Task: estimate the r²SCAN+rVV10 result for the (10-12) surface plane of hexagonal BiSc4Te3 [P-6m2].
Answer: surface energy 1.01 J/m²

Q: What does DFT-r2SCAN give for the (100) surface plane of monoclinic CuMg2Nb2O8 [C2/c]?
A: The surface energy is 0.72 J/m².

Task: estimate the r²SCAN+rVV10 result for the (111) surface plane of sigma-phase IrNb2.
Answer: surface energy 3.17 J/m²

Q: What does DFT-r2SCAN give for the (100) surface plane of cubic Ca4O19Ta6 [I23]?
A: The surface energy is 0.98 J/m².

Q: What does DFT-r2SCAN give for the (010) surface of HoTaO4 [P2/c]?
A: The surface energy is 0.85 J/m².

Task: estimate the DFT-r2SCAN result for the (10-2) surface plane of monoclinic Al9Co2 [P21/c] (no spin).
Answer: surface energy 1.52 J/m²

Q: What does DFT-r2SCAN give for the (10-11) surface of Zr2V3Ni [P63/mmc]?
A: The surface energy is 2.30 J/m².

Task: estimate the DFT-r2SCAN result for the (201) surface plane of orthorhombic Fe3Si2Tm [Pmmn].
Answer: surface energy 2.06 J/m²

Q: What does DFT-r2SCAN give for the (210) surface plane of cubic CeIrSi [P213]?
A: The surface energy is 1.52 J/m².

Q: What does DFT-r2SCAN give for the (30-1) surface plane of monoclinic ordered BeGeAs0.5P1.5 [C2]?
A: The surface energy is 1.11 J/m².

Task: estimate the DFT-r2SCAN result for the (021) surface plane of monoclinic Ag16AsIn15S16Se16 [C2].
Answer: surface energy 0.38 J/m²

Q: What does DFT-r2SCAN give for the (11-1) surface plane of monoclinic Cd3GeK2P4 [Cm]?
A: The surface energy is 0.39 J/m².